First-principles data

RPBE//rev-vdW-DF2 gives the reaction RuH2(PF3)* → RuH(PF3)* + H* on Al-terminated RuAl(100) an activation barrier relative to the adsorbed reactant of 1.10 eV. r²SCAN+rVV10 predicts that Ni ad-cluster of 6 atoms on Mo(110) (lowest form found, unreacted with the surface) (remark: this method missed its lab check) has an island binding energy per atom with respect to well-separated adatoms (> 0 if bound) of 0.31 eV, a reaction energy for cluster(N) → cluster(N−1) + isolated adatom, all adsorbed of 0.53 eV, a formation energy per metal atom (reference: bulk metal) of 0.05 eV, a per-atom atomization energy of the supported cluster, to free atoms and the bare surface of 4.79 eV, an energy cost of dividing into two surface-bound clusters with 4 and 2 atoms of 0.60 eV and an energy cost of dividing into two surface-bound clusters with 3 and 3 atoms of 0.59 eV. ωB97M-V with measured sublimation enthalpies and rev-vdW-DF2's formation energy of the solid predicts that the reaction Pt(CH3)2(cod)(g) + SiH3N(CH3)2(g) → PtSi(s) + CH3NCH2(g) + 5 C2H2(g) + 6 H2(g) (cod: 1,5-cyclooctadiene) (remark: this method missed its lab check) has a ΔH_rxn(298 K) of 10.64 eV. ωB97M-V//ωB97X-D3(BJ) gives the gas-phase dissociation Mo(iPrCp)2H2⁻ → Mo(iPrCp)H2 + iPrCp⁻ (remark: not checked against measurements; the ion is at best metastable) an E_diss at 0 K of 2.84 eV.